Calculated properties

Task: estimate the r²SCAN ΔSCF on r²SCAN+rVV10 geometries result for a surface O atom (bonded to H and Al, and to Si of the adsorbate; donating an H bond to O; 0.3 Å above the adsorbate-free surface's top heavy atom) beside intact adsorbed SiF4 on (0001)-oriented α-Al<sub>2</sub>O<sub>3</sub> with its surface hydroxylated to 15.3 bridging OH per nm² (surface coverage 0.73 nm⁻²) (remark: its lab check passed, but had no case like this; a bond of the surface opens).
Answer: binding energy E<sub>b</sub> of the oxygen 1s level with respect to the vacuum level of the surface without adsorbates (calibrated to one measured line) 537.21 eV, O 1s binding energy shift relative to the substrate peak 2.97 eV, initial-state part of BE(O 1s) − BE(substrate O 1s) 2.31 eV and relaxation contribution to the O 1s chemical shift with respect to the substrate peak 0.66 eV

Q: What does r²SCAN ΔSCF on r²SCAN+rVV10 geometries give for an O atom (in C2H4O; bonded to C, and to Si of the surface) of reacted MeCHO (turned into C3H7O (with CH3 from the slab, on Si)) on amorphous SiO<sub>2</sub> surface at a coverage of 4.1 Si-CH<sub>3</sub> groups per nm² (surface coverage 0.69 nm⁻²) (remark: its lab check passed, but had no case like this; one small patch, and a learned potential made the glass; other products may be lower)?
A: The binding energy E<sub>b</sub> of the oxygen 1s level with respect to the vacuum level of the surface without adsorbates (calibrated to one measured line) is 536.80 eV, the O 1s binding energy shift relative to the substrate peak is -0.53 eV, the initial-state part of BE(O 1s) − BE(substrate O 1s) is -0.47 eV and the relaxation contribution to the O 1s chemical shift with respect to the substrate peak is -0.06 eV.

Task: estimate the PBEsol ΔSCF on r²SCAN+rVV10 geometries result for an O atom (bonded to C and Hf, and to Ti of the surface; one of 4 alike) of intact adsorbed Hf(OMe)4 on clean (100)-oriented TiN surface (surface coverage 0.86 nm⁻²) (remark: its lab check passed, but had no case like this; the hole is probably overscreened in this small cell).
Answer: O 1s XPS peak position on a Fermi-referenced binding-energy scale calibrated with one measured line 532.49 eV

Q: What does r²SCAN ΔSCF on r²SCAN+rVV10 geometries give for an O atom (in C2F3O2; bonded to C) of reacted CF3COOH (split into C2F3O2 (on Mo) and H (on Mo)) on Mo(110) surface with a 1/2 ML (2×1) oxygen overlayer in threefold sites (surface coverage 0.89 nm⁻²) (remark: its lab check passed, but had no case like this; other products may be lower)?
A: The O 1s XPS peak position on a Fermi-referenced binding-energy scale calibrated with one measured line is 531.38 eV.

Q: What does PBEsol ΔSCF on r²SCAN+rVV10 geometries give for an O atom (in C9H21HfO3; bonded to C and Hf, and to Hf of the surface; one of 2 alike) of the adsorbed product of the step O-H* + Hf(OiPr)4 → O-Hf(OiPr)3* + iPrOH on hydroxylated m-HfO<sub>2</sub>(-111) with terminal and bridging OH coverages of 2.3 and 2.3 nm⁻² (surface coverage 0.76 nm⁻²) (remark: its lab check passed, but had no case like this; the product may have lower forms)?
A: The binding energy E<sub>b</sub> of the oxygen 1s level with respect to the vacuum level of the surface without adsorbates (calibrated to one measured line) is 536.69 eV and the O 1s binding energy shift relative to the substrate peak is 1.34 eV.

Task: estimate the PBEsol ΔSCF on r²SCAN+rVV10 geometries result for an O atom (in C2H4O2; bonded to H and C; accepting an H bond from O) of reacted acetic acid (inserted into a surface Ge-Si bond) on Si<sub>0.5</sub>Ge<sub>0.5</sub>(100) with all dimers as OH–Si–Ge–H, alternating in orientation along the row (surface coverage 0.82 nm⁻²) (remark: one random arrangement of the alloy; other products may be lower).
Answer: binding energy E<sub>b</sub> of the oxygen 1s level with respect to the vacuum level of the surface without adsorbates (calibrated to one measured line) 537.58 eV

Task: estimate the HSE06 ΔSCF on r²SCAN+rVV10 geometries result for a surface O atom (bonded to 3 Zr, and to Hf of the adsorbate; 0.9 Å below the adsorbate-free surface's top heavy atom) beside the adsorbed product of the step O-H* + Hf(NEtMe)4 → O-Hf(NEtMe)3* + HNEtMe on OH-terminated m-ZrO<sub>2</sub>(-111) (4.5 bridging OH nm⁻²) (surface coverage 0.75 nm⁻²) (remark: its lab check passed, but had no case like this; the product may have lower forms).
Answer: binding energy E<sub>b</sub> of the oxygen 1s level with respect to the vacuum level of the surface without adsorbates (calibrated to one measured line) 534.60 eV and O 1s binding energy shift relative to the substrate peak -0.03 eV

Task: estimate the RPBE ΔSCF on r²SCAN+rVV10 geometries result for a surface O atom (bonded to 3 Ir, and to Al of the adsorbate; 0.1 Å above the adsorbate-free surface's top heavy atom) beside intact adsorbed AlMe2Cl on Ir(111)-(2×2) with 0.25 ML of O in fcc sites (surface coverage 0.98 nm⁻²) (remark: its lab check passed, but had no case like this; at best metastable, as a reacted form is lower).
Answer: O 1s XPS peak position on a Fermi-referenced binding-energy scale calibrated with one measured line 530.58 eV

Task: estimate the r²SCAN ΔSCF result for an added O atom (bonded to 5 Ti at 2.12 to 2.22 Å; in the electrode's outer plane) at O on N's site (in the electrode's outer plane) in a stack of TiN(001)/monoclinic HfO<sub>2</sub>(010)/TiN(001) capacitor (remark: atoms' shifts narrowly missed their lab check; one small model of the interface; the stack has a lower, rebuilt form; the oxide's binding energies are probably too high).
Answer: Fermi-level-referenced O 1s binding energy (calibrated with one measured line) 530.85 eV

Task: estimate the PBEsol ΔSCF on r²SCAN+rVV10 geometries result for a surface O atom (bonded to H and Si, and to Hf of the adsorbate; 0.1 Å below the adsorbate-free surface's top heavy atom) beside intact adsorbed Hf(OMe)4 on Si(100)-(2×1), with one OH and one H on each dimer, and every OH on the same side of the row (coverage 0.85 per nm²) (remark: its lab check passed, but had no case like this).
Answer: binding energy E<sub>b</sub> of the oxygen 1s level with respect to the vacuum level of the surface without adsorbates (calibrated to one measured line) 537.31 eV